DFT results

| Crystal | Space group | Case | Method | Remark | Result |
|---|---|---|---|---|---|
| zinc-blende InP | F-43m | interstitial Cr, in the growth that favours it most | r2SCAN+rVV10 with HSE06 band edges | further charges may be stable | charge-state +3 formation energy (E$_{F}$ at the VB maximum) 0.84 eV; charge-state +2 formation energy (E$_{F}$ at the VB maximum) 0.62 eV; charge-state +1 formation energy (E$_{F}$ at the VB maximum) 0.86 eV |
| tetradymite-type Bi2Te2Se | R-3m | N on Se's site, in the growth that favours it most | r2SCAN+rVV10 with HSE06 band edges | - | charge-state 0 formation energy (E$_{F}$ at the VB maximum) 3.81 eV; charge-state -1 formation energy (E$_{F}$ at the VB maximum) 3.81 eV |
| BaSbO(BO3) | Pnma | F on O's site, site 4c at 0.41 0.25 0.58, in the growth that favours it most | r2SCAN with HSE06 band edges | - | charge-state +1 formation energy (E$_{F}$ at the VB maximum) -1.69 eV; charge-state 0 formation energy (E$_{F}$ at the VB maximum) 1.63 eV; charge-state -1 formation energy (E$_{F}$ at the VB maximum) 4.58 eV |
| Ba$_{2}$GaInO$_{5}$ | Imma, No. 74 | Ba vacancy, in the growth that favours it most | r2SCAN with HSE06 band edges | further charges may be stable | charge-state -1 formation energy (E$_{F}$ at the VB maximum) 4.04 eV; charge-state -2 formation energy (E$_{F}$ at the VB maximum) 4.65 eV |
| V2O3(SeO3)2 | P21/c | interstitial H, in the growth that favours it most | r2SCAN+rVV10 with HSE06 band edges | further charges may be stable | charge-state +1 formation energy (E$_{F}$ at the VB maximum) -1.90 eV; charge-state 0 formation energy (E$_{F}$ at the VB maximum) 0.50 eV |
| Ba$_{3}$In$_{2}$P$_{4}$ | C2/c, No. 15 | interstitial P, in the growth that favours it most | r2SCAN+rVV10 with HSE06 band edges | - | charge-state +5 formation energy (E$_{F}$ at the VB maximum) 1.40 eV; charge-state +4 formation energy (E$_{F}$ at the VB maximum) 1.06 eV; charge-state +3 formation energy (E$_{F}$ at the VB maximum) 0.72 eV; charge-state +2 formation energy (E$_{F}$ at the VB maximum) 0.46 eV; charge-state +1 formation energy (E$_{F}$ at the VB maximum) 0.42 eV; charge-state 0 formation energy (E$_{F}$ at the VB maximum) 1.02 eV |
| As$_{4}$BeGe$_{2}$Zn | I$\bar{4}$, No. 82 | antisite Be on the Ge sublattice, site 2b at 0 0 0.5, in the growth that favours it most | r2SCAN with HSE06 band edges | further charges may be stable | charge-state 0 formation energy (E$_{F}$ at the VB maximum) 1.28 eV; charge-state -1 formation energy (E$_{F}$ at the VB maximum) 1.31 eV; charge-state -2 formation energy (E$_{F}$ at the VB maximum) 1.41 eV |
| InTe | R3m, No. 160 | substitutional F on the Te site, site 3a at 0 0 0.49, in the growth that favours it most | r2SCAN+rVV10 with HSE06 band edges | - | charge-state +1 formation energy (E$_{F}$ at the VB maximum) 1.12 eV; charge-state 0 formation energy (E$_{F}$ at the VB maximum) 1.54 eV; charge-state -1 formation energy (E$_{F}$ at the VB maximum) 1.64 eV; charge-state -2 formation energy (E$_{F}$ at the VB maximum) 2.93 eV; charge-state -3 formation energy (E$_{F}$ at the VB maximum) 4.12 eV |
| AsIn | - | substitutional Cl on the As site, in the growth that favours it most | r2SCAN+rVV10 with HSE06 band edges | - | charge-state +2 formation energy (E$_{F}$ at the VB maximum) 0.12 eV; charge-state +1 formation energy (E$_{F}$ at the VB maximum) 0.53 eV; charge-state 0 formation energy (E$_{F}$ at the VB maximum) 0.95 eV |
| AsBaCaMgP | Cmc2$_{1}$, No. 36 | Mg vacancy, in the growth that favours it most | r2SCAN+rVV10 with HSE06 band edges | further charges may be stable | charge-state +4 formation energy (E$_{F}$ at the VB maximum) 2.16 eV; charge-state +3 formation energy (E$_{F}$ at the VB maximum) 2.17 eV; charge-state +2 formation energy (E$_{F}$ at the VB maximum) 2.30 eV; charge-state +1 formation energy (E$_{F}$ at the VB maximum) 2.76 eV; charge-state -2 formation energy (E$_{F}$ at the VB maximum) 2.67 eV |
| InO$_{4}$Sb | P2$_{1}$/c, No. 14 | substitutional N on the O site, site 4e at 0.36 0.71 0.67, in the growth that favours it most | r2SCAN with HSE06 band edges | further charges may be stable | charge-state 0 formation energy (E$_{F}$ at the VB maximum) 3.27 eV; charge-state -1 formation energy (E$_{F}$ at the VB maximum) 5.58 eV |
| galena (PbS) | - | substitutional F on the S site, in the growth that favours it most | r2SCAN+rVV10 with HSE06 band edges | further charges may be stable | charge-state +1 formation energy (E$_{F}$ at the VB maximum) 0.06 eV; charge-state 0 formation energy (E$_{F}$ at the VB maximum) 0.86 eV |
| CdGaPS | R3m, No. 160 | substitutional Li on the Cd site, in the growth that favours it most | r2SCAN with HSE06 band edges | further charges may be stable | charge-state 0 formation energy (E$_{F}$ at the VB maximum) 1.10 eV; charge-state -1 formation energy (E$_{F}$ at the VB maximum) 1.48 eV |
| CuGaHg$_{2}$S$_{4}$ | I$\bar{4}$, No. 82 | S vacancy, in the growth that favours it most | r2SCAN with HSE06 band edges | further charges may be stable | charge-state +2 formation energy (E$_{F}$ at the VB maximum) 0.56 eV; charge-state 0 formation energy (E$_{F}$ at the VB maximum) 1.29 eV; charge-state -1 formation energy (E$_{F}$ at the VB maximum) 2.61 eV; charge-state -2 formation energy (E$_{F}$ at the VB maximum) 3.81 eV |
| Al$_{2}$CaTe$_{4}$ | P4/nbm, No. 125 | substitutional Si on the Al site, site 2c at 0.75 0.25 0, in the growth that favours it most | r2SCAN+rVV10 with HSE06 band edges | - | charge-state +1 formation energy (E$_{F}$ at the VB maximum) -0.51 eV |
| ordered CdSe$_{0.5}$S$_{0.5}$ | P$\bar{4}$m2, No. 115 | substitutional Fe on the Cd site, in the growth that favours it most | r2SCAN+rVV10 with HSE06 band edges | - | charge-state +1 formation energy (E$_{F}$ at the VB maximum) -0.54 eV; charge-state 0 formation energy (E$_{F}$ at the VB maximum) 0.40 eV; charge-state -1 formation energy (E$_{F}$ at the VB maximum) 2.84 eV |
| Al$_{4}$BaS$_{7}$ | Pmn2$_{1}$, No. 31 | antisite S on the Al sublattice, site 4b at 0.25 0.18 0.42, in the growth that favours it most | r2SCAN with HSE06 band edges | further charges may be stable | charge-state +3 formation energy (E$_{F}$ at the VB maximum) -0.07 eV; charge-state +2 formation energy (E$_{F}$ at the VB maximum) 0.44 eV; charge-state +1 formation energy (E$_{F}$ at the VB maximum) 0.97 eV; charge-state 0 formation energy (E$_{F}$ at the VB maximum) 2.03 eV; charge-state -1 formation energy (E$_{F}$ at the VB maximum) 3.49 eV; charge-state -2 formation energy (E$_{F}$ at the VB maximum) 6.15 eV |
| BiO$_{19}$Ta$_{7}$ | P$\bar{6}$c2, No. 188 | O vacancy, site 4h at 1/3 2/3 0.17, in the growth that favours it most | r2SCAN with HSE06 band edges | further charges may be stable | charge-state +2 formation energy (E$_{F}$ at the VB maximum) -4.35 eV; charge-state +1 formation energy (E$_{F}$ at the VB maximum) -1.22 eV; charge-state 0 formation energy (E$_{F}$ at the VB maximum) 2.00 eV |
| Bi$_{25}$GaO$_{39}$ | P1, No. 1 | substitutional Cl on the O site, site 1a at 0.16 1.0 0.71, in the growth that favours it most | r2SCAN with HSE06 band edges | - | charge-state +1 formation energy (E$_{F}$ at the VB maximum) -0.70 eV; charge-state 0 formation energy (E$_{F}$ at the VB maximum) 2.39 eV; charge-state -1 formation energy (E$_{F}$ at the VB maximum) 4.99 eV |
| O$_{7}$Sr$_{2}$V$_{2}$ | C2/m, No. 12 | substitutional La on the Sr site, in the growth that favours it most | r2SCAN with HSE06 band edges | - | charge-state +1 formation energy (E$_{F}$ at the VB maximum) -2.30 eV; charge-state 0 formation energy (E$_{F}$ at the VB maximum) 1.73 eV; charge-state -1 formation energy (E$_{F}$ at the VB maximum) 7.32 eV |
| BeCdP4Si2 | I-4, tetragonal | Li on the Cd site (Li_Cd), in the growth regime where the defect forms most readily | r2SCAN with HSE06 band edges | - | charge-state +1 formation energy (E$_{F}$ at the VB maximum) 1.89 eV; charge-state 0 formation energy (E$_{F}$ at the VB maximum) 1.33 eV; charge-state -1 formation energy (E$_{F}$ at the VB maximum) 1.38 eV |
| AgIn$_{3}$P$_{2}$Te$_{2}$ | P$\bar{4}$m2, No. 115 | substitutional F on the Te site, in the growth that favours it most | r2SCAN+rVV10 with HSE06 band edges | further charges may be stable | charge-state +1 formation energy (E$_{F}$ at the VB maximum) 0.65 eV; charge-state -1 formation energy (E$_{F}$ at the VB maximum) 1.98 eV |
| HfSe$_{3}$ | P2$_{1}$/m, No. 11 | substitutional S on the Se site, site 2e at 0.74 0.25 0.45, in the growth that favours it most | r2SCAN+rVV10 with HSE06 band edges | - | charge-state 0 formation energy (E$_{F}$ at the VB maximum) 0.05 eV |
| 1T-HfS$_{2}$ | P$\bar{3}$m1, No. 164 | interstitial H, in the growth that favours it most | r2SCAN+rVV10 with HSE06 band edges | - | charge-state +1 formation energy (E$_{F}$ at the VB maximum) 0.04 eV; charge-state -1 formation energy (E$_{F}$ at the VB maximum) 3.25 eV |